PbGeTeSe (Pmn21, orthorhombic) by r²SCAN+rVV10 -> density 7.18 g/cc, formation energy with respect to competing phases 37 meV atom⁻¹, cohesive energy (E_coh) 3.41 eV atom⁻¹
BiInLiNa (P4/nmm, tetragonal) by r2SCAN -> density 5.89 g/cc, formation energy with respect to competing phases 54 meV atom⁻¹, cohesive energy (E_coh) 2.21 eV atom⁻¹, D(E_F) 0.03 per eV per atom
HgCdP4 (C2221) by r²SCAN+rVV10 -> density 5.49 g/cc, formation energy with respect to competing phases 39 meV atom⁻¹, cohesive energy (E_coh) 2.78 eV atom⁻¹
PdSeS (P212121, orthorhombic) by r²SCAN+rVV10 -> density 5.86 g/cc, formation energy with respect to competing phases 14 meV atom⁻¹, cohesive energy (E_coh) 3.73 eV atom⁻¹
(SF3)(BF4) (P63mc) by r²SCAN+rVV10 -> density 2.11 g/cc, formation energy with respect to competing phases 20 meV atom⁻¹, cohesive energy (E_coh) 4.10 eV atom⁻¹
Ta2CN (P-6m2) by r2SCAN -> density 14.52 g/cc, formation energy with respect to competing phases 199 meV atom⁻¹, cohesive energy (E_coh) 7.86 eV atom⁻¹, D(E_F) 0.49 per eV per atom
Bi2AuHf5 (I4/mcm, tetragonal) by r²SCAN+rVV10 -> density 14.52 g/cc, formation energy with respect to competing phases 32 meV atom⁻¹, cohesive energy (E_coh) 5.61 eV atom⁻¹, D(E_F) 0.64 per eV per atom
Ca2AgSc2Ge2O12As (I41/acd, tetragonal) by r2SCAN -> density 4.62 g/cc, formation energy with respect to competing phases 7 meV atom⁻¹, cohesive energy (E_coh) 5.53 eV atom⁻¹